First-principles data

[HSE03] monoclinic Fe₂Pd₈Sb (C2/m), (100) face, slab thickness = 13.3 Å: work function = 4.27 eV
[optPBE-vdW] tetragonal Ru₂Pt₂NiAl₅ (P4/mmm), (110) face, slab thickness = 6.4 Å: work function = 4.90 eV